Simulation summary

Compound  Space group  System  Functional  Result
Sn6H18F2N2Pd  C2/m, monoclinic  at 1.5 GPa  r2SCAN+rVV10  largest Sn–ligand distance in the first coordination shell 1.716 Å; volume strain ε_V -13.97 %
PbScAuSe3  P2_1/m, monoclinic  -  r²SCAN  average volume per atom 24 Å³/atom